First-principles data

When substitutional W on Cu sites at the θ-CuAl$_{2}$ (112)[1-10] symmetric tilt boundary (1.21 solute atoms/nm²) is calculated with RPBE (remark: not checked against measurements; may include another fault beside the boundary; a lower structure may exist), the minimum E$_{seg}$ with respect to an equivalent bulk CuAl$_{2}$ site (negative if bound) is -0.71 eV.